DFT results

YGa2Al (space group Pnma) | DFT-r2SCAN | shortest Ga–Ga bond length: 2.42 Å | shortest Ga–Al bond length: 2.54 Å | shortest Y–Ga bond length: 2.98 Å